[LDA] Bi2Te3-type diindium tritelluride (No. 166), keeping the Sb₂Te₃ lattice: average DOS within approximately ±0.2 eV of the Fermi level = 0.358 states/eV per atom
[optB88-vdW] PtSiCSn (No. 156), biaxially strained by +0.75% in the (0001) plane: average DOS within approximately ±0.2 eV of the Fermi level = 0.377 states/eV per atom, total energy per atom referenced to zero strain = 1.265 meV/atom, avg. in-plane stress (+ = tension) = 0.965 GPa